Simulation summary

Q: What does HSE give for Mo substituting for Ru in B2 VRu in Pm-3m (1 in 16)?
A: The DOS near E$_F$ (about ±0.4 eV) is 0.729 states/eV per atom.

Task: estimate the HSE06+D3(BJ) result for a P substitutional on Se ($\mathrm{P_{Se}}$) (2-fold site) in PtTeSe$_4$ in C2/m (1 in 24).
Answer: DOS near E$_F$ (about ±0.4 eV) 0.238 states/eV per atom